| crystal | symmetry | case | functional | conduction-band effective mass [m_0] |
|---|---|---|---|---|
| BaBiSe2F | P4/nmm | +0.5% uniaxial strain along [110] | AM05 | 0.15 |